Calculated properties

Q: What does TASK give for the (100) facet of CdHgS2 (Pna21, No. 33) (3.6 Å thick layer)?
A: The E_vac − E_VBM is 5.63 eV.

Q: What does SevenNet-l3i5 (machine-learned potential) give for TmS (Fm-3m)?
A: The heat of formation is -1.94 eV per atom.

Q: What does HSE03 give for SnPt2STe3Se2 (Cm, No. 8)?
A: The density of states N(E) averaged over approximately EF ± 0.4 eV is 0.156 states/eV per atom.

Q: What does r2SCAN give for the (10-10) surface of La2Ir (P-3m1) (14.6 Å film)?
A: The work function is 2.56 eV.

Q: What does PBEsol give for the (100) surface of Ir2Co (C2/m) (9.3 Å film)?
A: The magnetic moment is 0.63 μB/atom.

Q: What does vdW-DF2 give for the (110) facet of Ni2B (Fm-3m, No. 225) (8.5 Å thick layer)?
A: The work function is 4.98 eV.

Q: What does optB88-vdW give for TiNbMo6 (Amm2, No. 38)?
A: The density of states N(E) averaged over approximately EF ± 0.4 eV is 0.635 states/eV per atom.

Task: estimate the LDA result for the (100) surface of BaMgZnGa2 (I-4m2) (4.5 Å film) (remark: doubtful: it includes the strain energy of another functional's geometry).
Answer: surface energy γ 0.97 J/m²

Task: estimate the HISS result for Ta3O7F (Cmmm, No. 65).
Answer: calculated bandgap energy 4.56 eV

Q: What does PET-MAD-S 1.6 (machine-learned potential) give for a Bi-on-Te substitution in Ag2ZnGeTe4 (I-42m, No. 121) (1 of 16 replaced)?
A: The substitution energy E_sub is 1.07 eV.

Task: estimate the HISS result for IrGaO4 (I41md, No. 109).
Answer: volume 10.0 Å3/atom

Task: estimate the HSE06 result for the (100) facet of ErCu2Si2 (I4/mmm, No. 139) (5.9 Å thick layer) (remark: doubtful: it includes the strain energy of another functional's geometry).
Answer: surface energy γ 0.83 J/m²

Task: estimate the LDA+SOC result for the (010) facet of NbW (Cmmm, No. 65) (9.1 Å thick layer).
Answer: work function 4.84 eV

Task: estimate the TM result for the (110) facet of L10 CoNi (P4/mmm, No. 123) (8.6 Å thick layer) (remark: doubtful: it includes the strain energy of another functional's geometry).
Answer: surface energy γ 3.05 J/m²

Task: estimate the PBEsol result for a neutral Ru-on-Ir antisite defect in RuIrO4 (Cmmm, No. 65) (24 atoms/cell).
Answer: density of states N(E) averaged over approximately EF ± 0.4 eV 0.521 states/eV per atom

Q: What does MACE-MPA-0 (machine-learned potential) give for the (11-20) surface of ZrCrAlC (P-6m2) (6.1 Å film)?
A: The surface energy γ is 1.80 J/m².

Q: What does r2SCAN give for the (001) surface of SrZnGa2 (Cmcm) (10.1 Å film)?
A: The average nearest-neighbor distance ⟨dNN⟩ is 2.751 Å, the film thickness measured between the outermost atomic centers is 9.182 Å and the shortest interatomic distance is 2.550 Å.

Task: estimate the revTPSS result for the (010) facet of YMoN3 (P21/m, No. 11) (7.3 Å thick layer).
Answer: E_vac − E_VBM 4.17 eV

Q: What does MACE-MPA-0 (machine-learned potential) give for HfZr2SnO8 (P-42m)?
A: The heat of formation is -3.09 eV per atom.

Q: What does PBEsol give for a neutral vacancy on the Ti sublattice (6-fold site) in Ti3Nb3Si4 (Amm2, No. 38) (30 atoms/cell)?
A: The density of states N(E) averaged over approximately EF ± 0.4 eV is 0.559 states/eV per atom.

Q: What does TM give for the (010) facet of Ta2W2C3Si (C2/m, No. 12) (7.7 Å thick layer)?
A: The density of states N(E) averaged over approximately EF ± 0.2 eV is 0.453 states/eV per atom.

Q: What does PBEsol give for a neutral vacancy on the Zr sublattice (site 1 of 2) in Zr4NbN5 (R-3m, No. 166) (30 atoms/cell) (remark: doubtful: the average over energy may be far from the value at the Fermi level itself, and can even change the other way)?
A: The density of states N(E) averaged over approximately EF ± 0.4 eV is 0.327 states/eV per atom.

Q: What does vdW-DF give for a Zn-on-Cu substitution in CuHf2Bi3 (P-4m2, No. 115) (1 of 4 replaced)?
A: The density of states N(E) averaged over approximately EF ± 0.4 eV is 0.555 states/eV per atom.

Task: estimate the HSE06 result for a (100) film of YNiSiN (about 7 Å thick (on the ordered crystal's own axes), with Co for the outermost Ni).
Answer: density of states N(E) averaged over approximately EF ± 0.2 eV 0.221 states/eV per atom

Q: What does r²SCAN+rVV10 give for the (110) facet of Pb3Sn2SeTe4 (I4/mmm, No. 139) (9.5 Å thick layer)?
A: The E_vac − E_VBM is 4.34 eV.

Task: estimate the r²SCAN+rVV10 result for a Bi-on-Se substitution in CuAl2AsSe2 (I-4m2, No. 119) (1 of 10 replaced).
Answer: total magnetization of the cell 1 μ_B and maximum site-projected spin moment 0.224 μ_B

Q: What does r2SCAN give for Ta3NbS10 (P1, No. 1)?
A: The conduction-band effective mass is 0.28 mₑ.

Q: What does SevenNet-l3i5+D3(BJ) (machine-learned potential) give for MgAl2SnAs4 (I-42m, No. 121)?
A: The C44 is 23.23 GPa, the highest Γ-point phonon frequency of the simulation cell is 341.1 cm⁻¹, the VRH Poisson's ratio is 0.361, the polycrystalline longitudinal sound velocity is 4.622 km/s, the speed of sound (shear waves, polycrystal) is 2.155 km/s and the Debye temperature from elastic constants is 246.8 K.

Task: estimate the HSE06 result for a neutral Mg vacancy in MgCo6GaC2 (Fm-3m) (40-atom cell, from the pure elements) (remark: doubtful: it includes the strain energy of another functional's geometry).
Answer: defect formation enthalpy ΔHf 2.18 eV

Task: estimate the PBEsol result for the (11-20) facet of Ba4Rh2AuZn (P-6m2, No. 187) (9.0 Å thick layer).
Answer: surface energy γ 0.55 J/m²

Q: What does HSE06 give for the (001) facet of Al2MoO6 (P42/mnm, No. 136) (17.1 Å thick layer)?
A: The calculated Eg^dir is 2.551 eV.

Q: What does PBEsol give for the (001) facet of WIr2Al8 (Immm, No. 71) (11.0 Å thick layer)?
A: The surface energy γ is 1.99 J/m².